Calculated properties

With r2SCAN+rVV10, we obtain for a free-standing (111) film of 10 cation layers cut from polar orthorhombic (Pca21) Hf0.5Zr0.5O2 (polar axis c, Hf and Zr in alternate planes, with 4 H2O taken up on each face and 1 × (H⁺ taken off on the positive face and H⁺ added on the negative face) per 45 Å² cell) (remark: not checked against measurements) a mid-film polar off-centering as a proportion of bulk, measured along the bulk off-centering direction of 104 %, an abs. IP polar displacement, cations vs. anions, film center of 0.244 Å and a polar cation shift u$_⊥$ w.r.t. anions (film center, toward the + face) of 0.177 Å. With r2SCAN+rVV10, we obtain for a freestanding ZrO$_2$ membrane with (101) faces and 7 cation layers, derived from the polar oIII polymorph (Pca2_1) (polar along c, both faces bare) (remark: not checked against measurements; it may have no barrier to the lower form; only metastable) a mid-film polar off-centering as a proportion of bulk, measured along the bulk off-centering direction of 57 %, an abs. IP polar displacement, cations vs. anions, film center of 0.172 Å and a polar cation shift u$_⊥$ w.r.t. anions (film center, toward the + face) of 0.067 Å.